Within DFT-r2SCAN, a neutral Te vacancy (next to 2 Mg, 3 Pb and 1 Sn) in MgPb3Sn2Te6 in P-1 (36-atom cell, from the pure elements) is found to have a defect formation energy of 2.27 eV.
Ru3PdAl4 in Pmmm was studied in DFT-PBEsol, where its density of states within about 0.4 eV of the Fermi energy equals 0.517 states/eV per atom.
Within HSEsol, the (101) tetragonal N2TeU2 surface in #139 (slab thickness = 3.7 Å) is found to have a VBM depth below vacuum of 3.03 eV.
A neutral Sr vacancy in SrZnSi in P63/mmc (24-atom cell) was studied in HSEsol, where its density of states within about 0.4 eV of the Fermi energy equals 0.315 states/eV per atom.
A neutral selenium-on-tin antisite (Se_Sn) (site 2 of 2) in trigonal Se8Sn3Ta in #164 (36-atom supercell, elemental reference states) was studied in vdW-DF-C09 (remark: doubtful: it includes the strain energy of another functional's geometry), where its defect formation energy equals 1.51 eV.
monoclinic AgCd2GaSe4 in #8 was studied in PBEsol+D3(BJ) (remark: doubtful: it includes the strain energy of another functional's geometry), where its E_f equals -0.33 eV/atom.
Within DFT-r2SCAN, a neutral Au-on-Pd antisite (site 5 of 5) in ZrPd14Au in P4/mmm (32-atom cell) is found to have a density of states within about 0.4 eV of the Fermi energy of 1.064 states/eV per atom.
Within DFT-r2SCAN, a substitutional nickel impurity at the cobalt site (Ni_Co) (site 2 of 4) in trigonal Co8NbTaW2 in #156 (1 out of 24) is found to have a unit-cell parameter a of 4.677 Å, a lattice parameter c of 7.626 Å, an average distance from the dopant site to its 6 nearest neighbors of 2.345 Å and a volumetric strain based on volume per atom of 0.086 %.
The neutral indium vacancy (V_In) in tetragonal In2Mg9Sn in #123 (24-atom supercell, elemental reference states) was studied in MACE-MPA-0 (machine-learned potential), where its defect formation energy equals 1.16 eV.
tetragonal Al2Co5Ti3 in #123 was studied in DFT-r2SCAN, where its density of states within about 0.2 eV of the Fermi energy equals 0.352 states/eV per atom, its DOS spin polarization near EF equals 78.82 % and its highest spin magnetic moment among all atomic sites equals 1.341 Bohr magnetons.
Within HSE06+D3(BJ), a substitutional lutetium impurity at the hafnium site (Lu_Hf) in monoclinic ordered Hf0.5Ti0.5Te2 in #10 (1 out of 4) is found to have a substitution energy E_sub of -0.63 eV.
Within DFT-r2SCAN, the (001) monoclinic N3Y2Zr2 surface in #12 (slab thickness = 16.6 Å) is found to have a vacuum work function of 3.60 eV.
tetragonal Ga4NbO16P2V in #82 was studied in PET-OMAD-S (machine-learned potential), where its atomic volume equals 17.5 Å3/atom.
Within DFT-PBEsol, Cl substituting for S (7-fold site) in Na2PtS2 in Cmc21 (1 in 12) is found to have a total spin moment per cell of 0.995 Bohr magnetons and a highest spin magnetic moment among all atomic sites of 0.190 Bohr magnetons.
Within PBEsol+U, a neutral O vacancy (next to 1 Cr and 2 Sc) in Sc2IrCrO8 in Cmmm (24-atom cell) (remark: doubtful) is found to have a density of states within about 0.4 eV of the Fermi energy of 0.442 states/eV per atom, a DOS spin polarization near EF of 7.84 %, a total spin moment per cell of 1.859 Bohr magnetons and a highest spin magnetic moment among all atomic sites of 2.223 Bohr magnetons.
A neutral nickel self-interstitial (Ni_i) in triclinic Al3NiY3 in #2 (28-atom simulation cell) was studied in DFT-HSE06, where its density of states within about 0.4 eV of the Fermi energy equals 0.605 states/eV per atom.
A substitutional antimony impurity at the germanium site (Sb_Ge) in rhombohedral ordered Ge0.125Si0.875 in #166 (+0.8% biaxial strain in the (0001) plane (cubic {111}), 1 in 4 substituted) was studied in revTPSS, where its density of states within about 0.4 eV of the Fermi energy equals 0.443 states/eV per atom.
Within DFT-HSE06, the (10-10) surface of La3Rh2CuIn3 in P-62m (6.5 Å film) (remark: doubtful: it includes the strain energy of another functional's geometry) is found to have a surface energy per unit area of 1.05 J/m2.
The (010) surface of FePt3Ni4 in Immm (7.5 Å film) was studied in DFT-r2SCAN, where its surface energy per unit area equals 2.31 J/m2.
Within DFT-r2SCAN, cubic H6K2LiRh in #225 is found to have a bulk modulus K of 34 GPa.
Within rev-vdW-DF2, InGa3Te2S2 in Pm is found to have a shear modulus (VRH average) of 14.53 GPa, a Young's modulus (Voigt–Reuss–Hill average) of 36.83 GPa, a highest zone-center phonon frequency of the computed cell of 280.3 cm-1, a mixing energy relative to Ga2TeS and In2TeS in the R3m structure of 38.13 meV per atom and a polycrystalline Poisson's ratio ν (Hill average) of 0.267.
monoclinic CdHgSe4Sn2 in #6 was studied in BEEF-vdW, where its atomic volume equals 34.6 Å3/atom.
triclinic Ba2N3P in #2 was studied in DFT-PBEsol, where its wavenumber of the lowest-lying optical phonon at the Brillouin zone centre (negative if imaginary) equals 75.46 cm-1.
Within DFT-PBEsol, Pb substituting for In in TaRu2In in P4/mmm (1 in 8) is found to have a substitution energy E_sub of 1.64 eV.